First-principles data

transition-state theory on r2SCAN+rVV10 (no better than guessing on published processes) run on uncovered W(110) vs. NH2/NH-terminated amorphous Si3N4 (4.3 and 4.3 per nm² respectively), initial uptake of Si2Cl6 after the inhibitor (dimethylamino)trimethylsilane (100 Pa; a full layer wherever it stays), P_prec = 10 Pa (remark: this method missed its lab check on sticking probabilities; first steps on ideal surfaces, not a film's selectivity; one patch of a glass that a learned potential made; the slab has a lower form; this approach missed its lab check on selectivity; uptake on W(110) is rough) finished: orders of magnitude by which uptake on W(110) is faster than on Si3N4 at 250 °C = -9.0, orders of magnitude by which uptake on W(110) is faster than on Si3N4 at 400 °C = -6.6, orders of magnitude by which uptake on W(110) is faster than on Si3N4 at 550 °C = -5.1